r²SCAN gives CsSc₃Te₄ (space group R3̄m, no. 166) a ΔEf of -1.37 eV per atom.
r²SCAN gives Zr₃Pt₂N₂ (space group P6₃/mmc, no. 194) a ΔEf of -1.33 eV per atom.
r²SCAN gives WB₂ (space group R3̄m, no. 166) a ΔEf of -0.34 eV per atom.
r2SCAN+rVV10 gives ZnBe₄Se₅ (space group Cmc2₁, no. 36) a ΔEf of -0.90 eV per atom.
HSE06 gives La₃Y₅O₁₂ (space group Pm, no. 6) a ΔEf of -3.59 eV per atom.
r²SCAN predicts that Y3TaN4 (space group Cmmm) has a ΔEf of -1.74 eV per atom.
r²SCAN gives SrSc6Hf7N14 (space group R-3) a ΔEf of -1.99 eV per atom.
r²SCAN gives Ti₁₀Cd₂PbB₁₆ (space group Immm, no. 71) a ΔEf of -0.90 eV per atom.
r²SCAN gives Ti₃Nb₂Ru₂ (space group R3̄m, no. 166) a ΔEf of -0.46 eV per atom.
r2SCAN+U predicts that NbVO₄ (space group P2₁/c, no. 14) has a ΔEf of -2.81 eV per atom.
r2SCAN+rVV10 gives ZnCN₂ (space group I4̄2d, no. 122) a ΔEf of -0.17 eV per atom.
r²SCAN predicts that Ba4Sm2Cu5TaO14 (space group P4/mbm) has a ΔEf of -2.41 eV per atom.
r2SCAN+rVV10 predicts that AgRhS₂ (space group R3̄m, no. 166) has a ΔEf of -0.45 eV per atom.
r²SCAN predicts that Mo₂ZnB₂ (space group P4/mbm, no. 127) has a ΔEf of -0.24 eV per atom.
r2SCANh predicts that TaNbO₅ (space group Pnma, no. 62) has a ΔEf of -2.91 eV per atom.
r2SCAN+rVV10 predicts that Rb3BAs2 (space group C2/c) has a ΔEf of -0.44 eV per atom.
r2SCAN+rVV10 gives Cs₇Zn₁₂GaSe₁₆ (space group P1, no. 1) a ΔEf of -1.02 eV per atom.
HSE06 predicts that Mg2Mn3O8 (space group P4332) has a ΔEf of -2.02 eV per atom.
r²SCAN gives Hf₃Sn₂O₈ (space group P2₁/c, no. 14) a ΔEf of -3.04 eV per atom.
r²SCAN predicts that EuZr₆WO₁₆ (space group P1, no. 1) has a ΔEf of -3.45 eV per atom.
r²SCAN predicts that Mg₄NbRh₄Ga (space group Amm2, no. 38) has a ΔEf of -0.55 eV per atom.
r²SCAN predicts that Ba₂Sc₈Mg₆Zr₈PdC₁₁ (space group R3̄m, no. 166) has a ΔEf of -0.63 eV per atom.
r2SCAN+rVV10 predicts that Zn₈B₁₂O₂₅ (space group Cm, no. 8) has a ΔEf of -2.26 eV per atom.
r²SCAN gives MgRhSn2 (space group Pnma) a ΔEf of -0.36 eV per atom.